First-principles data

Compound	Symmetry	Case	Theory	Remark	Result
a-SiO₂ (4.1 OH/nm²)	-	reaction [C5H9O2]* + HfCl4 → Cl* + [C5H9O2]HfCl3 at a full inhibitor layer of pivalic acid (bound by tBuCOOH + OH* → C5H9O2* + H2O; 2.8 per nm²), less one molecule per cell,, 1.45 nm² supercell	rev-vdW-DF2//r2SCAN+rVV10	not checked against measurements; one patch of a glass that a learned potential made; the slab has a lower form	transition-state energy relative to the separated reactants 0.56 eV; transition-state energy relative to the adsorbed state 1.52 eV; energy of the adsorbed products relative to the separated reactants -0.21 eV; energy of the separated products relative to the separated reactants 0.20 eV
dipolar dissociation (DD) channel e⁻ + NiF₃ → F⁻ + [NiF₂]⁺ + e⁻ (gas phase)	-	-	PBE0-D3(BJ)//ωB97X-D3(BJ)	not checked against measurements	thermochemical threshold at 0 K 10.69 eV
SiC(ads) on Ru(0001)	-	-	rev-vdW-DF2	this method missed its lab check	formation energy w.r.t. CH₄(g) + SiH₄(g) + H₂(g) 0.16 eV
Sn at the Σ17 (530)[001] symmetric tilt boundary in bcc Mo	-	solute coverage of one atom per 0.87 nm²	PBEsol	only its sign in r2SCAN was checked against measurements	Rice-Wang strengthening energy per solute atom (positive = strengthening, negative = embrittling), solute in its most stable site on either fracture surface -2.06 eV
bixbyite In₂O₃	Ia-3	interstitial H atom adjacent to a vacant In site (Hᵢ–Va_In), charge -2, C1 symmetry, local vibrational mode: the highest of 3, mainly a stretch of O-H	HSE06 at r2SCAN's lattice	rough, as the stretch pulls hard on its neighbours	harmonic frequency ω 3431 cm-1
hexagonal MoC	P-6m2	diffusion of interstitial Cu	r2SCAN	-	Bader charge on Cu at the saddle point -0.07 e; magnetic moment of Cu at the transition state 0.0 Bohr magnetons; V_rel (saddle point) 14.0 Å³; closest Cu-C contact in the saddle-point configuration 1.98 Å; closest Cu-Mo contact in the saddle-point configuration 2.24 Å
a-InGaZnO₄ at a low density of 5.24 g/cm³	-	O atom (bonded to 2 In and 1 Zn; 3.95 Å from the defect) at interstitial H (charge +1; as a hydroxyl; nearest metals Zn at 2.4 Å, Zn at 2.5 Å, In at 2.7 Å, Ga at 3.5 Å and In at 3.6 Å)	LAK on r2SCAN geometries	such values missed their lab check; a learned potential made the glass	¹⁷O quadrupole coupling C_Q (eQV_zz/h) 3.35 MHz
zinc-blende InP	F-43m	Fe atom occupying an In lattice site (Fe_In), net magnetization 5 μB (q = 0), 4 μB (q = -1)	HISS + one-dimensional multiphonon theory with HSE06 coupling	this level is far from its measurements; other routes probably dominate; such values missed their lab check badly, and real capture can be far faster	σp(T = 300 K) for direct multiphonon capture of a hole at a defect of charge -1 7.3e-17 cm²